DFT results

Formula, Space group, Theory, Remark, Result
monoclinic SrPbSiS₄, P2₁/m, r²SCAN+rVV10, -, energy above the hull (EAH) 4 meV atom⁻¹; crystal binding energy relative to isolated atoms 4.46 eV/atom; D_calc 4.45 g/cm^3; SOC-corrected formation energy -1.252 eV/atom
trigonal AlTiTaO₆, P3̄1c, r²SCAN, -, in-plane electron effective mass m*ab 1.2 m_0; c-axis electron effective mass 1.3 m_0
trigonal Sc₃ZrC₂Te₂, P3m1, r²SCAN, "metallic, and in good metals electrons carry most of the heat", bulk-to-shear modulus ratio 1.53; longitudinal sound velocity 6.10 km/s; transverse acoustic velocity 3.60 km/s; average speed of sound 3.99 km/s; Debye characteristic temperature 451 K; κ_min 1.1 W/m-K
Sc5PtCu2, I4/mcm, r²SCAN, -, E_form -0.49 eV/atom
SrAg2Ga, Pnma, r²SCAN, -, ε2^inter(3 eV) 7.6; ε2^inter(5 eV) 3.9
Li3Fe2HP4O14, P-1, r²SCAN+U, -, main component Vzz of the EFG tensor at Fe 16.2 ×10²¹ V/m²; ηQ(Fe) 0.53; main component Vzz of the EFG tensor at H 0.57 ×10²¹ V/m²; ηQ(H) 0.76; absolute value of the nuclear quadrupole coupling constant of hydrogen 0.039 MHz; highest ν_NQR(H) 0.037 MHz
orthorhombic La₆CuGa₅, Cmmm, r²SCAN, -, ε2^inter(3 eV) 10; ε2^inter(5 eV) 7.1
BaZr(PO4)2, P-3m1, HSE, -, computed direct band gap 5.76 eV; bandgap calculated with spin–orbit coupling (SOC) 5.66 eV